Computed values

## SnBa2S4 [Ama2, no. 40]
r²SCAN and r²SCAN+rVV10 results
static dielectric constant: 10.5

## Ta6S [P-1, no. 2]
r²SCAN results
mean phonon frequency (Ta): 133 cm-1
mean phonon frequency (S): 329 cm-1

## Ge2TeSe [R-3m, no. 166]
r²SCAN results
formation energy: -0.06 eV per atom

## nickel metasilicate [C2/c, no. 15], absolute temperature 300 K
r²SCAN+U results
lattice thermal conductivity within one 100 nm grain (a): 3.6 W/(m K)
lattice thermal conductivity within one 100 nm grain (b): 2.9 W/(m K)
lattice thermal conductivity within one 100 nm grain (c): 6.6 W/(m K)